Computed values

| compound | case | method | remark | result |
|---|---|---|---|---|
| polar orthorhombic (Pca21) Hf0.5Zr0.5O2 with Mg on 6.25% of the cation sites and compensating vacancies on 3.12% of the O sites | (001) film at +2% biaxial strain, one quasi-random Hf15Zr15Mg2O62 cell, uniform polarization reversal with oxygen crossing the cation planes, through Pbcm | HSE06 on r²SCAN+rVV10 geometries | - | theoretical E_gap (at the transition state) 4.69 eV |
| non-polar Pbcn phase of Hf0.5Zr0.5O2 with 6.25% of the cations replaced by Y and 3.12% by W | fully relaxed, single Zr15Hf14Y2WO64 SQS | PBEsol | not checked against measurements | theoretical E_gap (counting any defect levels) 3.14 eV |